{"formula": "OH-terminated m-ZrO₂(1̄11) (4.5 bridging OH nm⁻²)", "case": "surface O atom (bonded to 3 Zr, and to Si of the adsorbate; 0.8 Å below the adsorbate-free surface's top heavy atom) beside intact adsorbed SiHCl3, surface concentration Γ = 0.75 nm⁻²", "xc": "r2SCAN+rVV10", "remark": "at best metastable, as a reacted form is lower; a bond of the surface opens", "shortest O–Zr bond [Å]": 2.29, "O-Zr bond length (max) [Å]": 2.34, "interatomic distance of the O-Si bond (substrate to adsorbate) [Å]": 1.77}